Crystal; Symmetry; System; Functional; E_vac − E_VBM [eV]
tetragonal HfZrSn2S8 (100) surface; I-4m2, #119; 8.3 Å thick; HSE06 hybrid DFT; 6.6
rhombohedral HgZn2S2Se (11-20) surface; R3m, #160; 3.9 Å thick; r2SCAN+D3(BJ); 6.3